Within DFT-r2SCAN, CsAlSiO4 (space group Pnma) is found to have a density of 3.65 g/cc, a decomposition energy (negative if stable) of -51 meV/atom and an atomization energy per atom of 5.93 eV/atom.
Within optB86b-vdW, trigonal Y3C2 (space group P-3m1) is found to have a density of 4.71 g/cc, a decomposition energy (negative if stable) of 10 meV/atom and a total density of states (TDOS) at E_F of 0.45 per eV per atom.
rhombohedral K2Sn2O3 was studied in rev-vdW-DF2, where its density equals 4.04 g/cc and its decomposition energy (negative if stable) equals 14 meV/atom. When K2Sn2O3 (R-3m) is measured, the density is 3.98 g/cm³ (rhombohedral).
Within DFT-r2SCAN, monoclinic Ag8In3 (space group P2_1/m) is found to have a density of 9.85 g/cc, a decomposition energy (negative if stable) of 2 meV/atom, an atomization energy per atom of 2.79 eV/atom and a total density of states (TDOS) at E_F of 0.29 per eV per atom.
orthorhombic Ga4O2(BO4)(BO3) (space group Pmn2_1) was studied in DFT-r2SCAN, where its density equals 4.40 g/cc, its decomposition energy (negative if stable) equals 118 meV/atom and its atomization energy per atom equals 5.43 eV/atom.
orthorhombic ZnSc6S4 (space group Cmcm) was studied in DFT-r2SCAN, where its density equals 3.71 g/cc, its decomposition energy (negative if stable) equals -9 meV/atom, its atomization energy per atom equals 5.04 eV/atom and its total density of states (TDOS) at E_F equals 0.59 per eV per atom.
trigonal zinc titanium nitride (space group P3m1) was studied in DFT-r2SCAN, where its density equals 5.54 g/cc, its decomposition energy (negative if stable) equals 44 meV/atom and its atomization energy per atom equals 4.95 eV/atom.
Within DFT-r2SCAN, triclinic PdSc7B24O48 (space group P1) is found to have a density of 2.66 g/cc, a decomposition energy (negative if stable) of 53 meV/atom and an atomization energy per atom of 6.72 eV/atom.
Within r2SCAN+rVV10, triclinic Zr7N8 (space group P-1) is found to have a density of 6.61 g/cc, a decomposition energy (negative if stable) of 6 meV/atom, an atomization energy per atom of 7.30 eV/atom and a total density of states (TDOS) at E_F of 0.23 per eV per atom.
Within BEEF-vdW, cubic strontium ferrate(IV) (space group Pm-3m) is found to have a density of 5.51 g/cc, a decomposition energy (negative if stable) of -16 meV/atom and a total density of states (TDOS) at E_F of 0.22 per eV per atom. When it is measured, the density is 5.488 g/cm³ (perovskite, from unit-cell volume).
Within DFT-r2SCAN, monoclinic Y2PdGe (space group P2_1/m) is found to have a density of 6.44 g/cc, a decomposition energy (negative if stable) of 6 meV/atom, an atomization energy per atom of 5.04 eV/atom and a total density of states (TDOS) at E_F of 0.16 per eV per atom.
Fe5Ir (space group Cmmm) was studied in DFT-r2SCAN, where its density equals 10.55 g/cc, its decomposition energy (negative if stable) equals 2 meV/atom, its atomization energy per atom equals 5.19 eV/atom and its total density of states (TDOS) at E_F equals 0.47 per eV per atom.
Li2VO3 (space group Cmcm) was studied in r2SCAN+U, where its density equals 3.12 g/cc and its decomposition energy (negative if stable) equals 35 meV/atom.
monoclinic NiAu2GeO4 (space group P2/m) was studied in r2SCAN+U, where its density equals 10.26 g/cc and its decomposition energy (negative if stable) equals 22 meV/atom.
orthorhombic TbNiGe2 (space group Cmcm) was studied in revTPSS, where its density equals 8.73 g/cc and its total density of states (TDOS) at E_F equals 0.40 per eV per atom.
Within DFT-r2SCAN, AgGePS (space group Pca21) is found to have a density of 4.69 g/cc, a decomposition energy (negative if stable) of 3 meV/atom and an atomization energy per atom of 3.45 eV/atom.
Within DFT-r2SCAN, cubic Co2ZnSi (space group Fm-3m) is found to have a density of 8.11 g/cc, a decomposition energy (negative if stable) of 31 meV/atom, an atomization energy per atom of 4.14 eV/atom and a total density of states (TDOS) at E_F of 0.30 per eV per atom.
Within r2SCAN+rVV10, zinc blende ZnTe (no spin) is found to have a density of 5.70 g/cc and an atomization energy per atom of 2.63 eV/atom. Experimentally, ZnTe (F-43m) has a density of 5.636 g/cm³ (300 K). Experimentally, ZnTe (ZnS type, F-43m) has a cohesive energy of 2.36 eV per atom (atomization enthalpy at 298 K, thermochemical cycle).
Within DFT-r2SCAN, rhombohedral Ti3WC4 (space group R-3m) is found to have a density of 7.67 g/cc, a decomposition energy (negative if stable) of 57 meV/atom, an atomization energy per atom of 7.31 eV/atom and a total density of states (TDOS) at E_F of 0.23 per eV per atom.
Pd3Se4 (space group R-3m) was studied in r2SCAN+rVV10, where its density equals 7.74 g/cc, its decomposition energy (negative if stable) equals 67 meV/atom, its atomization energy per atom equals 3.74 eV/atom and its total density of states (TDOS) at E_F equals 0.36 per eV per atom.
Ba7Sr8CrO16 (space group C2/m) was studied in r2SCAN0, where its density equals 5.57 g/cc and its decomposition energy (negative if stable) equals 80 meV/atom.
monoclinic dichromium pentafluoride (space group C2/c) was studied in r2SCAN+U, where its density equals 3.70 g/cc and its decomposition energy (negative if stable) equals 10 meV/atom.
Within r2SCAN+rVV10, triclinic Pb15OsTe24 (space group P1) is found to have a density of 7.92 g/cc, a decomposition energy (negative if stable) of 122 meV/atom and an atomization energy per atom of 3.14 eV/atom.
Within DFT-r2SCAN, orthorhombic Ce2Co3Ge5 (space group Ibam) is found to have a density of 8.16 g/cc, a decomposition energy (negative if stable) of 2 meV/atom, an atomization energy per atom of 4.69 eV/atom and a total density of states (TDOS) at E_F of 0.65 per eV per atom.